r2SCAN predicts that diffusion of the pair of substitutional Sn and a vacancy on Si sites along the (114)[1-10] symmetric tilt grain boundary in C11b MoSi2 (remark: not checked against measurements; may be too low, as the bulk's cell is small) has a defect segregation energy, E_seg, from the MoSi2 bulk to the boundary (negative for attraction) of -3.91 eV. r2SCAN predicts that diffusion of the interstitial C along the coincidence interface of tetragonal MoSi2(110) with β-Si3N4(0001) (3:1 lattice match, 29.9° rotation, strains of 3.1% and 2.8% in Si3N4) (remark: this method missed its lab check; an idealized interface) has a defect segregation energy, E_seg, from the MoSi2 bulk to the boundary (negative for attraction) of -4.86 eV. PBEsol predicts that diffusion of the pair of substitutional Sb and a vacancy on Si sites along the coincidence interface of tetragonal MoSi2(110) with N-terminated TiN(111) (4:9 lattice match, 0.1° rotation, strains of 0.9% and 0.6% in TiN) (remark: the same calculation in r2SCAN missed its lab check; an idealized interface) has a defect segregation energy, E_seg, from the MoSi2 bulk to the boundary (negative for attraction) of -1.68 eV. r2SCAN gives diffusion of the Si self-interstitial along the coincidence interface of tetragonal MoSi2(110) with N-terminated wurtzite AlN(000-1) (4:9 lattice match, 0.1° rotation, strains of -2.8% and -3.1% in AlN) (remark: this method missed its lab check; an idealized interface) a defect segregation energy, E_seg, from the MoSi2 bulk to the boundary (negative for attraction) of -4.94 eV. RPBE gives diffusion of the interstitial H along the coincidence interface of tetragonal MoSi2(110) with Ru(0001) (matched at 7:19 surface cells, rotated by 4.2°, Ru strained by 1.6% and 1.3%) (remark: the same calculation in r2SCAN missed its lab check; an idealized interface) a defect segregation energy, E_seg, from the MoSi2 bulk to the boundary (negative for attraction) of -0.91 eV. PBEsol gives diffusion of the Si self-interstitial along the coincidence interface of tetragonal MoSi2(110) with Ta-terminated WC-type TaN(0001) (4:9 lattice match, 0.1° rotation, strains of 2.8% and 2.5% in TaN) (remark: the same calculation in r2SCAN missed its lab check; an idealized interface) a defect segregation energy, E_seg, from the MoSi2 bulk to the boundary (negative for attraction) of -1.97 eV. RPBE+D4 predicts that diffusion of the interstitial N along the coincidence interface of tetragonal MoSi2(110) with two sheets of graphene (4:13 interface supercell, layers twisted by 13.9°, graphene lattice strained 2.1% and 1.8%) (remark: the same calculation in r2SCAN missed its lab check; an idealized interface) has a defect segregation energy, E_seg, from the MoSi2 bulk to the boundary (negative for attraction) of -4.09 eV.